Computed values

orthorhombic CrNi$_{5}$ (space group Cmmm); DFT-HSE06 (remark: doubtful); E$_{form}$: -0.01 eV per atom
tetragonal LaZrZnCd (space group I4/mmm); r2SCAN+SOC; V/N: 23.8 Å³ per atom
tetragonal IrCu (space group P4/nmm); PET-OMAD-S (machine-learned potential); E$_{form}$: 0.05 eV per atom
monoclinic Ag$_{2}$P$_{2}$O$_{7}$ (space group C2/m), +3.38% shear strain between [001] and [010]; DFT-r2SCAN; strain energy: 1.933 meV per atom; shear stress: 1.418 GPa
InAlO3 (space group R-3); DFT (LDA); harmonic mean of the directional hole effective masses: 2.151 m0
monoclinic CsRbAs$_{2}$H$_{2}$ (space group Cm); SOGGA11-X (remark: doubtful: it includes the strain energy of another functional's geometry); energy of mixing ΔE$_{mix}$ (reference states: CsAsH and RbAsH, both in space group C2/m): 6.028 meV per atom
rhombohedral Al$_{5}$Bi$_{2}$As$_{2}$Sb (space group R3m); PET-OMAD-S (machine-learned potential); K$_{0}$: 51 GPa
orthorhombic Mg$_{2}$NiO$_{3}$ (space group Immm), -1.5% uniaxial strain along [100]; DFT-PBEsol; maximum phonon frequency at Γ (simulation cell): 547.9 cm^-1; largest on-site spin moment: 1.450 μB; strain energy: 1.900 meV per atom; uniaxial stress σ (positive in tension): -4.474 GPa
hexagonal LuNiAs (space group P6$_{3}$/mmc); PBEsol+DMFT; calculated band gap: 0.00 eV
tetragonal NaRhGa (space group P4/nmm); DFT (LDA); DOS within ~0.2 eV of E$_{F}$: 0.349 states/eV per atom
hexagonal ScGa$_{2}$ (space group P6/mmm); HSE03; calculated band gap: 0.00 eV
hexagonal YHfB$_{4}$ (space group P6/mmm); DFT-PBEsol; E$_{form}$: -0.87 eV per atom
Sb2S2Se (space group R3m); rev-vdW-DF2; Voigt–Reuss–Hill shear modulus: 23.81 GPa; VRH-averaged elastic modulus E: 58.88 GPa; elastic constant C$_{11}$: 94.98 GPa; elastic constant C$_{12}$: 26.53 GPa; elastic constant C$_{13}$: 20.98 GPa
hexagonal AlS (space group P6$_{3}$/mmc); HSE06+D3; calculated smallest valence-to-conduction band gap at the same k-point: 3.260 eV
tetragonal MgCd$_{2}$HgSe$_{4}$ (space group I-42m); DFT-PBEsol; calculated band gap: 0.60 eV
HgAlSe (space group P-6m2); PBE0-1/3; calculated smallest valence-to-conduction band gap at the same k-point: 1.845 eV
hexagonal Y$_{3}$Cu$_{2}$PdIn$_{3}$ (space group P-62m); optB88-vdW; E$_{form}$: -0.56 eV per atom
tetragonal CaMg$_{4}$Ge$_{3}$ (space group P4/mmm); PET-OMAD-S (machine-learned potential); Voigt–Reuss–Hill shear modulus: 18.51 GPa; VRH-averaged elastic modulus E: 49.34 GPa; elastic constant C$_{11}$: 96.17 GPa; elastic constant C$_{12}$: 15.10 GPa; elastic constant C$_{13}$: 31.48 GPa; elastic constant C$_{33}$: 94.51 GPa
monoclinic CaTlSbBr$_{2}$Cl$_{4}$ (space group C2), +3% uniaxial strain along [001]; DFT-PBEsol (remark: without LO-TO splitting); maximum zone-center phonon frequency (no LO-TO splitting): 238 cm^-1
Cd2MgS2Te (space group I-4m2); DFT-HSE06; D$_{calc}$: 4.453 g/cm^3; mean nearest-neighbour distance: 2.566 Å; a-axis length: 4.301 Å; length of lattice vector c: 17.77 Å; mean distance d$_{avg}$ of the 4 nearest atoms from the Mg site: 2.484 Å
rhombohedral BaCu$_{2}$Al (space group R-3m), +0.75% uniaxial strain along [0001]; DFT (LDA) (remark: without LO-TO splitting); maximum zone-center phonon frequency (no LO-TO splitting): 338 cm^-1
Ba2ZnWO6 (space group Fm-3m), +2.4% biaxial strain in the (110) plane; r2SCAN+SOC; strain energy: 12.16 meV per atom; average in-plane stress (tensile positive): 5.830 GPa
HgGaBr4 (space group P-1), at 1.5 GPa; B1WC; calculated band gap: 3.36 eV
Pt2AgGa (space group P4/mmm); DFT-r2SCAN; K$_{0}$: 177 GPa
trigonal LiIrTe$_{2}$ (space group P-3m1); DFT-PBEsol; V/N: 21.1 Å³ per atom
orthorhombic WRu$_{2}$Cu (space group Ama2); DFT-r2SCAN; dimensionless electron–phonon coupling λ$_{el}$-ph: 0.491; 300 K electron mean free path: 4.074 nm
monoclinic Ta$_{2}$AlC (space group Cm); rev-vdW-DF2; DOS within ~0.4 eV of E$_{F}$: 0.309 states/eV per atom
monoclinic Cs$_{2}$RbCdF$_{6}$ (space group C2/m); SevenNet-0 (machine-learned potential); V/N: 22.8 Å³ per atom
orthorhombic Zr$_{2}$Pd$_{2}$LiAg (space group Amm2); HISS; calculated band gap: 0.00 eV
monoclinic In$_{2}$Ga$_{2}$PSb$_{3}$ (space group Cm), at 6 GPa; DFT-r2SCAN; V/N: 26.9 Å³ per atom
tetragonal Sr$_{2}$IrZnC (space group P4/mmm); MACE-MPA-0 (machine-learned potential); lowest optical phonon frequency at Γ (imaginary shown as negative): 40.53 cm^-1
rhombohedral Sr$_{3}$Ca$_{3}$SnS$_{8}$ (space group R-3m); DFT (LDA); calculated band gap: 0.99 eV